{"formula": "Ba2Ga3Al4Si", "sg": "P-4m2", "xc": "r2SCAN meta-GGA", "worst-axis resistivity scaling figure of merit ρ_0 × λ [×10⁻¹⁶ Ω m²]": 104}